Simulation summary

1. diamond cubic elemental silicon, Au-Na pair (Au_{Si}–Na_{i}), q = +1, S = 1/2, approximate Cs symmetry: PBEsol on HSE06 geometries (remark: the ground state is unsure) total spin-up minus spin-down population of the Au atoms 0.12 electrons, total spin-up minus spin-down population of the Na atoms 0.01 electrons, total spin-up minus spin-down population of the Si atoms 0.87 electrons
2. rutile germanium oxide [No. 136], Au dopant on a Ge site (Au_{Ge}), defect charge 0, spin quantum number 1/2, local symmetry approx. C2h: DD-PBE0 on HSE06 geometries total spin-up minus spin-down population of the Au atoms 0.44 electrons, total spin-up minus spin-down population of the Ge atoms 0.01 electrons, total spin-up minus spin-down population of the O atoms 0.55 electrons